Task: estimate the r2SCAN+rVV10 result for a neutral Te atom on As's site in (2×2) reconstruction of clean GaAs(111)A (1.66 nm² cell).
Answer: Bader charge of the Te atom (in the second atomic layer (a fourfold site)) -0.58 e, Bader charge of the Te atom (in the second atomic layer (a threefold site)) -0.42 e, Bader charge of the Te atom (in the fourth atomic layer) -0.59 e and Bader charge of the Te atom (in the sixth atomic layer) -0.56 e

Q: What does PBEsol (partly with r2SCAN force constants) + T-matrix and Boltzmann transport give for chromium on the aluminum site in corundum (aluminum(III) oxide) (charge -1, 4 unpaired electrons, no free-carrier scattering, 1e20 defects/cm³) (remark: the same calculation in r2SCAN missed its lab check on dopants that give free carriers; the defect's scattering is probably a little low; leaves out scattering by the defect's spin or reorientation; sensitive to a small gap between the defect's levels)?
A: The mean phonon-defect scattering rate (2 THz) is 1.0 ns⁻¹, the mean phonon-defect scattering rate (3 THz) is 7.6 ns⁻¹, the mean phonon-defect scattering rate (4 THz) is 50 ns⁻¹, the mean phonon-defect scattering rate (6 THz) is 160 ns⁻¹, the mean phonon-defect scattering rate (8 THz) is 120 ns⁻¹ and the mean phonon-defect scattering rate (12 THz) is 120 ns⁻¹.

Q: What does r2SCAN with half a core hole give for an O atom (neighbours Ga at 1.82 Å (which has 4 O), Ga at 1.89 Å (5 O), Zn at 1.97 Å (5 O)) in amorphous In-Ga-Zn oxide (In:Ga:Zn = 1:3:2) (defect-free, quenched sample 6, 1 eV broadening, energy scale calibrated to ZnO's measured peak) (remark: not checked against measurements; a learned potential made the glass)?
A: The peak cross-section of the O K-edge absorption (1st of 2 peaks) is 1.21 Mb and the peak cross-section of the O K-edge absorption (2nd of 2 peaks) is 0.73 Mb.

Task: estimate the LAK on r2SCAN geometries result for an O atom (bonded to 3 Ga; 2.56 Å from the defect) at an O vacancy (charge 0; the missing O was bonded to 4 Ga; nearest metals Ga at 2.0 Å, Ga at 2.1 Å, Ga at 2.3 Å, Ga at 2.3 Å and Ga at 3.1 Å) in a-Ga2O3 (remark: such values missed their lab check; a learned potential made the glass).
Answer: quadrupole coupling C_Q of ¹⁷O 5.18 MHz

Q: What does ωB97M-V/SMD//B3LYP-D4 with 12 explicit outer waters give for the binding of SO4²⁻ to [Co(SO4)(H2O)5]⁺ in water to give [Co(SO4)2(H2O)4]⁻ and H2O (ligand, in any protonation state: sulfate) (remark: this method missed its lab check; the method's mean absolute error on like measurements is 2.5 log units)?
A: The log10 of the binding constant at 25 °C is 3.9 and the standard Gibbs energy of reaction at 25 °C is -22.4 kJ/mol.

Task: estimate the r2SCAN result for a Zn atom (bonded to 4 O; 3.93 Å from the defect) at an O vacancy holding one H (charge +1; as H on metal; the missing O was bonded to 2 In, 1 Ga and 1 Zn; nearest metals Ga at 1.7 Å, In at 2.2 Å, In at 2.5 Å, Zn at 2.5 Å and Ga at 3.2 Å) in amorphous mixed oxide of indium, gallium and zinc in the atomic proportions 2:1:3 (remark: such values missed their lab check; a learned potential made the glass).
Answer: quadrupole coupling C_Q of ⁶⁷Zn -20.2 MHz and field-gradient asymmetry η 0.33

Task: estimate the PBEsol on HSE06 geometries result for Ta on Zr's site in monoclinic ZrO2 (P21/c) (charge 0, spin 1/2, about C1 symmetry, nucleus: O with 1 Ta at 2.12 Å and 3 Zr at 2.16 to 2.27 Å, 2.12 Å from the atom with the most spin).
Answer: isotropic ¹⁷O hyperfine coupling a 1.44 MHz, axial ¹⁷O hyperfine coupling b (A∥ = a + 2b) -2.75 MHz and net spin on the atom (in its Voronoi cell) 0.031 electrons

Q: What does r2SCAN+rVV10 give for the reaction F* + SiF3* → SiF4 (ligand's removal by a reducing agent's fragment; following SiF4 → SiF3* + F*; the grafted Si is bonded to one Al of the surface) on bare Al(111) (1.10 nm² cell) (remark: the reference surface isn't in its lowest form)?
A: The Si-F distance at the transition state (a bond that the reaction forms) is 2.03 Å, the Si-Al distance at the transition state (a bond that the reaction breaks) is 2.41 Å, the F-Al distance at the transition state (a bond that the reaction breaks) is 1.83 Å and the lower bound on the transition state's imaginary frequency is 199 cm-1.

Q: What does ωB97M-V/C-PCM//B3LYP-D4 give for rupture of the Si–O linkage of Si(OH)F2-OSi(OH)3 (a molecular model of SiO2) on attack by HF together with H3PO4 in water (3 further explicit waters, etchant at 1 mol/L, its parts already together, associative path) (remark: this method missed its lab check; the change with temperature is unreliable)?
A: The log10 of the Eyring rate per bond in s⁻¹ (80 °C, 1 mol/L of preassociated etchant) is 3.4 and the log10 of the Eyring rate per bond in s⁻¹ (160 °C, 1 mol/L of preassociated etchant) is 2.9.

Q: What does PBEsol give for anatase TiO2 with 1 Ga for Ti and 1 interstitial Li in 16 formula units (lowest arrangement found, stress-free) (remark: the same calculation in r2SCAN+rVV10 missed its lab check; the rutile cell can't hold a distortion that may lower it; these methods wrongly put other TiO2 phases below rutile)?
A: The energy relative to the rutile phase is -60.9 meV per formula unit.

Task: estimate the r2SCAN molecular dynamics result for the recoil ejection of WH from the surface of surface obtained by adding 14.2 H atoms per nm² to bare W(110) (kick along the outward normal to the group WH as a whole with ligands that it shared with its neighbours, which has 10 W-W, 2 W-H and 2 H-W bonds to the surface and whose W lies 1.10 Å below the highest atom, 0.85 nm² cell at 0 K, one trajectory after a recoil of 11.74 eV, the departing fragment being the kicked atoms with any ligands that hung on them, less any that have broken away).
Answer: force pulling the departing fragment back (at 164.26 fs) 0.56 eV/Å, force pulling the departing fragment back (at 211.7 fs) 0.70 eV/Å and force pulling the departing fragment back (at 263.62 fs) 0.22 eV/Å

Q: What does r2SCAN+rVV10 with HSE06 band edges give for interstitial F in MgZnSe2 (P-4m2) (an ordered alloy) (remark: a lower state may be missing)?
A: The highest stable charge is 1 e and the lowest stable charge is -1 e.

Q: What does HSE06 give for gadolinium on the gallium site in cubic AlGa7As8 (F-43m, no. 216) (an ordered alloy, on the 24g site with 4 As neighbours at a mean 2.46 Å, with the pure elements as reservoirs) (remark: the guest's 4f shell is frozen; not checked against measurements)?
A: The formation energy with Fermi level in mid gap is -0.15 eV, the most stable charge with Fermi level in mid gap is 0.00 e and the formation energy with Fermi level at valence band top (charge 0) is -0.15 eV.

Q: What does HSE06 give for Pd on Si's site in β-Si3N4 (P63/m) (charge -3, spin 1/2, about C1 symmetry, nucleus: N with 2 Si at 1.65 Å and 1 Pd at 2.13 Å, 2.13 Å from the atom with the most spin)?
A: The isotropic ¹⁴N hyperfine coupling a is 49.8 MHz, the axial ¹⁴N hyperfine coupling b (A∥ = a + 2b) is 7.05 MHz, the quadrupole coupling eQVzz/h of ¹⁴N is -2.01 MHz, the field-gradient asymmetry η is 0.13, the net spin on the atom (in its Voronoi cell) is 0.145 electrons and the net s spin on the atom (in its PAW sphere) is 0.018 electrons.

Q: What does ωB97M-V//r2SCAN+rVV10 give for the reaction Ru(dmbd)(CO)3 → Ru(dmbd)(CO)2* + CO (neutral ligand's displacement; dmbd = 2,3-dimethylbutadiene) on hydroxylated monoclinic HfO2(-111), with 2.3 terminal OH and 2.3 bridging OH per nm² (1.31 nm² cell) (remark: not checked against measurements; the barrier may be largely the molecule's release from another site)?
A: The activation barrier (from the adsorbed state) is 1.66 eV, the transition-state energy (relative to the separated reactants) is 0.55 eV, the reverse barrier (from the adsorbed products) is 0.65 eV and the overall barrier (largest rise from any state to a later one, desorption included) is 1.66 eV.

Task: estimate the r2SCAN result for a free-standing (112) slab, 2.28 nm thick, of tetragonal Al3Ti (titanium trialuminide) (I4/mmm, no. 139) (D022 structure, 10 atomic layers) (remark: magnetic here, unlike the bulk, perhaps spuriously; functionals differ widely on its moments).
Answer: largest atomic magnetic moment 0.56 μB, lowest atomic magnetic moment (negative if opposed to the largest) -0.04 μB and net sum of the atomic magnetic moments (per 40-atom cell) 0.98 μB

Task: estimate the ωB97X-D3(BJ) result for the transition state for the oxidative addition reaction RuCl2(CO)2 + CH3OH → RuH(CH3O)Cl2(CO)2 in the gas phase (singlet path).
Answer: magnitude of the imaginary frequency 941 cm-1 and total Hirshfeld charge on the first reactant's atoms 0.07 e

Q: What does r2SCAN molecular dynamics give for the P recoil in cubic InP (indium monophosphide) (F-43m, no. 216) (bonded to 4 In, 144-atom cell at 0 K, kicked along [-0.2 -1 -0.57], 29° from pointing at a bonded neighbour, on a line that passes 1.2 Å from the In atom 2.2 Å ahead) (remark: not checked against measurements)?
A: The threshold displacement energy (for any lasting damage) is 13.7 eV and the threshold displacement energy (for a Frenkel pair, not necessarily of the struck atom) is 13.7 eV.

Q: What does r2SCAN molecular dynamics give for one impact of a neutral 25 eV Ar atom on α-cristobalite SiO2(101) with 4.9 OCH3 per nm² (incident along the normal, aimed at a point 0.1 Å from the highest Si atom, on a line that passes 1.24 Å from H 1.9 Å above the top and 1.33 Å from C 0.8 Å above the top, slab at 0 K, depths below the host's highest atom, negative above it) (remark: one trajectory, not a mean)?
A: The distance from the projectile to its nearest atom (at 1.2 fs) is 2.99 Å, the distance from the projectile to its nearest atom (at 7.1 fs) is 2.42 Å, the distance from the projectile to its nearest atom (at 13 fs) is 1.95 Å, the distance from the projectile to its nearest atom (at 19 fs) is 1.81 Å, the distance from the projectile to its nearest atom (at 25.2 fs) is 1.98 Å and the distance from the projectile to its nearest atom (at 33 fs) is 1.75 Å.

Q: What does RPBE//rev-vdW-DF2 give for the reaction Co(tmeda)Cl2* → Co(tmeda)Cl* + Cl* on Si-terminated CoSi2(111) precovered with 2.7 N(CH3)2 per nm² (1.49 nm² cell, tmeda: tetramethylethylenediamine) (remark: the clean surface was searched harder than the layer; only an estimate, as no saddle converged; it binds differently on the clean surface)?
A: The energy of the transition state less that on the clean surface, both relative to the gas is 1.31 eV.

Q: What does HSE06 ΔSCF on r2SCAN geometries give for an O atom (of a hydroxyl; neighbours Zn at 1.98 Å (which has 4 O), Ga at 2.04 Å (5 O); H at 0.970 Å; 0.97 Å from the defect) at interstitial H (charge -1; as a hydroxyl; nearest metals Zn at 2.4 Å, Zn at 2.4 Å, Zn at 2.5 Å, Ga at 2.6 Å and Zn at 2.8 Å) in gallium zinc oxide (amorphous, 1 Ga per 5 Zn) (remark: a learned potential made the glass; metals trap two of the electrons, and in HSE06 such forms are almost never as stable as charge +1; without the cell's charged background, about 0.2 eV higher per unit of positive charge)?
A: The core-level O 1s binding-energy shift (relative to its element's mean in the defect-free film) is 1.02 eV.

Q: What does r2SCAN molecular dynamics give for the recoil ejection of InCl from the surface of rearranged amorphous InGaZnO4 with OH, then modified by replacing OH with Cl (3.4 per nm²) (kick along the outward normal to the group InCl as a whole, which has 4 In-O bonds to the surface and whose In lies 1.89 Å below the highest atom, 1.16 nm² cell at 0 K, one trajectory after a recoil of 14.02 eV, the departing fragment being the kicked atoms with any ligands that hung on them, less any that have broken away) (remark: a learned potential made the glass)?
A: The kinetic energy of the departing fragment along the normal (at 122.8 fs) is 2.06 eV, the kinetic energy of the departing fragment along the normal (at 157.3 fs) is 1.32 eV and the kinetic energy of the departing fragment along the normal (at 196.3 fs) is 1.24 eV.

Q: What does PBE0-D3(BJ)//ωB97X-D3(BJ) give for the post-reaction complex of the ligand exchange WOCl4 + Ga(CH3)3 → WO(CH3)Cl3 + Ga(CH3)2Cl in the gas phase (singlet) (remark: not checked against measurements)?
A: The enthalpy at 298 K relative to the separated reactants is -108.1 kJ/mol.

Q: What does HSE06 give for interstitial Si near the interface of HfO2/SiO2 on Si(001) (2.6 Å into the amorphous SiO2 from interface 1, the upper (001) face of Si against SiO2, bonded to 2 O at charge +2, bonded to 1 O + 2 Si at charge -2) (remark: one site in one model; the defect moves or rebonds away from this site; this method missed its lab check)?
A: The isotropic Si-29 hyperfine coupling of the atom with the most spin (charge state -1) is -479.0 MHz.

Task: estimate the rev-vdW-DF2 result for monatomic iodine adsorbed on the Si-terminated (112) facet of tetragonal-phase WSi2 after adsorption of 8.0 chlorine atoms per square nanometer (1.24 nm² cell) (remark: the surface itself rearranges; the layer rearranges into a higher form than its reference, and a lower one may exist; the layer has a lower arrangement that the search missed; may include a further rebuilding of the surface).
Answer: shortest bond from adsorbate I to surface Si 2.52 Å and shortest bond from adsorbate I to surface W 2.98 Å

Task: estimate the optB88-vdW on rev-vdW-DF2 geometries result for an ordered monolayer of the thiol C6H5F9S (R-SH → RS* + H*, R = 1H,1H,2H,2H-perfluorohexyl, H* on a surface anion) on adsorbate-free AlN(10-10) (2.59 molecules per nm², 2 per cell) (remark: not checked against measurements).
Answer: reaction energy per molecule (from the uncoated surface and the gas, negative if favourable) -3.77 eV

Task: estimate the r2SCAN+rVV10 on rescaled PBEsol geometries result for adsorbed Br* on the (111) facet of cubic Cu (copper) (Fm-3m, no. 225) (unreconstructed, with the A step (close-packed, with a square microfacet), on the vicinal (557) surface with terraces 12.4 Å wide, one Br per 7.6 Å of step, with Br at the step, bonded to 2 Cu of the step's edge) (remark: not checked against measurements).
Answer: energy relative to its best terrace site -0.25 eV

Q: What does r2SCAN+rVV10 give for a short-circuited Ir(111)/wurtzite Ga0.67Sc0.33N(0001)/Ir(111) capacitor (8 cation planes thick, ordered alloy with zigzag chains of the rarer cation, fcc Ir strained to fit the film, abrupt single-domain model) (remark: not checked against measurements)?
A: The lower principal strain of the electrode to fit the film (positive if tensile) is 1.1 % and the higher principal strain of the electrode to fit the film (positive if tensile) is 1.1 %.

Q: What does r2SCAN give for an In atom (neighbours O at 2.11, 2.13, 2.16 and 2.22 Å; nearest metal In at 3.13 Å; 1.75 Å from the defect) with the most spin in its sphere at an O vacancy (charge +1; the missing O was bonded to 2 In and 1 Ga; nearest metals In at 1.8 Å, In at 2.2 Å, Ga at 2.8 Å, In at 3.2 Å and In at 3.5 Å) in amorphous mixed oxide of indium, gallium and zinc in the atomic proportions 10:1:1 (remark: not checked against measurements; a learned potential made the glass; it may ionize in a larger cell; this method's Ga and In couplings were 30 to 70% too small in two measured radicals; the isotropic part lacks core polarization; this form is never the stable one in HSE06)?
A: The isotropic ¹¹⁵In hyperfine coupling is 4362 MHz, the principal ¹¹⁵In hyperfine value (smallest in size) is 4273 MHz, the principal ¹¹⁵In hyperfine value (middle in size) is 4279 MHz and the principal ¹¹⁵In hyperfine value (largest in size) is 4535 MHz.

Task: estimate the r2SCAN result for an N vacancy with added S near the interface of Al2O3 on GaN(0001) (1.5 Å into the GaN from interface 1, the Ga face, (0001), of GaN against Al2O3) (remark: one site in one model; the defect moves or rebonds away from this site; includes a wider rearrangement of the stack; a lower state of another sort isn't counted; not checked against measurements).
Answer: binding energy (positive if bound) relative to a free S atom (Fermi level at the VBM of GaN) 2.62 eV

Q: What does HSE06 on r2SCAN geometries give for a Ga atom (bonded to 4 O at 1.79 to 1.99 Å) in amorphous mixed oxide of indium, gallium and zinc in the atomic proportions 2:3:1 (defect-free, quenched sample 6) (remark: such values missed their lab check; a learned potential made the glass; the sign means little, as η is near 1)?
A: The quadrupole coupling C_Q of ⁷¹Ga is -20.3 MHz.

Q: What does HSE06 give for O-deficient site (V_O) with added H close to the a-La2O3/a-SiO2 interface (1.6 Å into the amorphous SiO2 from interface 1) (remark: one site in one model; the defect moves or rebonds away from this site; the passivant doesn't stay bonded at the defect; an unsure charge correction; its depth differs with its charge; not checked against measurements)?
A: The passivation reaction energy (negative if exothermic) exchanging atoms with H2 molecules (Fermi level at mid-gap of amorphous La2O3) is -1.27 eV.